Relaxed structures from a DFT study of P on Si's site next to vanadium (V, which isn't a vacancy) on Si's site in SiC (P63mc); 4H polytype, on the quasi-cubic site of Si and the quasi-cubic site of Si

They can include metastable forms, forms that only their symmetry keeps from distorting, and reference structures, such as a clean host or a free molecule. Many lattices were held, and may come from another functional. Learned potentials proposed many of the starting structures, and made any amorphous part.

A supercell with the defect (80 C, 1 P, 78 Si and 1 V atoms, net moment 2 μB), relaxed in HSE06:
160
Lattice="-6.1558 10.6622 0 7.6948 -2.6655 -10.0772 -12.3116 -5.3311 0" pbc="T T T"
Si -0.012 -5.346 -10.074
Si -1.537 -2.668 -10.075
Si 1.547 -2.658 -10.073
Si 4.611 -2.639 -10.069
Si -1.514 2.685 -10.074
Si 0.008 5.32 -10.072
C -3.072 5.336 -8.258
C -6.154 -5.33 -8.188
C -3.075 -5.331 -8.188
C -7.695 -2.668 -8.186
C -4.616 -2.665 -8.187
C -1.536 -2.664 -8.186
C 1.537 -2.665 -8.189
C 4.618 -2.658 -8.185
C -9.236 0 -8.19
C -6.159 -0.003 -8.19
C -3.076 -0.002 -8.187
C -0.001 0.001 -8.189
C 3.078 0.001 -8.185
C -10.776 2.666 -8.187
C -7.699 2.664 -8.188
C -1.536 2.665 -8.186
C 1.542 2.665 -8.186
C -6.154 5.333 -8.186
C 0.002 5.333 -8.189
C -4.617 2.661 -8.094
Si -4.617 -6.218 -7.557
Si -6.155 -3.554 -7.558
Si -3.077 -3.554 -7.561
Si -0.005 -3.556 -7.556
Si -7.693 -0.888 -7.561
Si -4.619 -0.883 -7.563
Si -1.543 -0.888 -7.557
Si 1.536 -0.885 -7.558
Si 4.619 -0.88 -7.551
Si -9.233 1.777 -7.56
Si 0.002 1.777 -7.556
Si 3.079 1.778 -7.554
Si -7.695 4.437 -7.559
Si -4.628 4.422 -7.563
Si -1.528 4.434 -7.567
Si 1.543 4.441 -7.557
Si -3.079 7.122 -7.569
Si 0.002 7.11 -7.556
Si -6.153 1.777 -7.55
Si -3.087 1.777 -7.55
C -7.693 -6.217 -5.656
C -9.234 -3.554 -5.66
C -6.156 -3.556 -5.66
C -3.078 -3.554 -5.664
C -10.775 -0.889 -5.663
C -7.697 -0.889 -5.666
C -4.619 -0.884 -5.665
C -1.54 -0.89 -5.66
C 1.536 -0.89 -5.667
C -12.314 1.777 -5.666
C -9.235 1.775 -5.667
C 0.002 1.778 -5.661
C -10.774 4.444 -5.659
C -7.693 4.441 -5.662
C -1.547 4.446 -5.674
C -4.611 4.457 -5.664
C -6.16 7.11 -5.661
C -3.081 7.102 -5.679
C -6.167 1.771 -5.648
C -3.068 1.77 -5.648
Si -4.616 -2.659 -5.055
Si -4.616 2.666 -5.052
Si -6.152 -5.329 -5.02
Si -10.771 -2.665 -5.037
Si -7.693 -2.661 -5.042
Si -1.542 -2.664 -5.039
Si -9.234 0.001 -5.042
Si -6.159 0 -5.037
Si -3.077 0 -5.037
Si -0.001 0.001 -5.04
Si 3.074 0 -5.041
Si -10.769 2.664 -5.044
Si -7.697 2.663 -5.036
Si -1.538 2.665 -5.039
Si -9.231 5.331 -5.041
Si -6.154 5.333 -5.04
Si -3.08 5.333 -5.037
Si -0.001 5.333 -5.042
Si -4.62 7.996 -5.043
Si -1.542 7.995 -5.046
C -9.243 -5.336 -3.161
C -7.69 -2.658 -3.155
C -4.614 -2.655 -3.17
C -12.312 -0.001 -3.151
C -9.232 -0.001 -3.153
C -0.003 0 -3.151
C -13.861 2.658 -3.165
C -10.766 2.659 -3.163
C -4.617 2.666 -3.154
C -9.23 5.332 -3.151
C -6.154 5.33 -3.15
C -3.077 5.329 -3.151
C -4.619 7.994 -3.153
C -10.769 -2.666 -3.146
C -6.156 -0.004 -3.14
C -3.079 -0.001 -3.142
C -7.698 2.666 -3.145
C -1.536 2.668 -3.148
C -12.307 5.333 -3.111
C -7.7 7.997 -3.141
Si -10.775 -4.444 -2.518
Si -7.719 -4.431 -2.517
Si -12.308 -1.776 -2.518
Si -9.228 -1.774 -2.519
Si -6.145 -1.784 -2.534
Si -3.084 -1.775 -2.53
Si -13.852 0.886 -2.517
Si -10.769 0.887 -2.52
Si -7.696 0.888 -2.521
Si -4.618 0.893 -2.522
Si -1.538 0.891 -2.522
Si -12.312 3.522 -2.52
Si -15.389 3.553 -2.523
Si -9.239 3.556 -2.522
Si -6.155 3.554 -2.522
Si -3.078 3.553 -2.521
Si -10.75 6.247 -2.524
Si -7.689 6.216 -2.517
Si -4.614 6.218 -2.52
Si -6.156 8.887 -2.522
C -12.313 3.408 -0.675
C -13.975 6.281 -0.671
C -10.801 -4.446 -0.622
C -12.307 -1.78 -0.622
C -9.222 -1.761 -0.622
C -6.093 -1.808 -0.604
C -13.862 0.863 -0.623
C -10.757 0.868 -0.623
C -7.688 0.881 -0.623
C -4.619 0.894 -0.622
C -1.548 0.886 -0.624
C -3.08 3.546 -0.624
C -15.395 3.551 -0.627
C -9.243 3.567 -0.624
C -6.155 3.554 -0.623
C -7.664 6.219 -0.62
C -4.609 6.217 -0.624
C -10.639 6.369 -0.648
C -9.27 8.892 -0.598
C -6.168 8.888 -0.625
V -12.318 5.322 -0.064
Si -10.768 -2.669 -0.003
Si -12.31 -0.003 -0.003
Si -0.012 0.001 0
Si -13.854 2.643 -0.008
Si -10.78 2.647 -0.005
Si -7.698 2.669 -0.003
Si -4.619 2.668 0.001
Si -1.538 2.666 -0.002
Si -15.412 5.335 -0.006
Si -6.14 5.329 0
Si -3.079 5.32 -0.001
P -10.743 8.005 -0.012
Si -4.618 7.994 -0.004
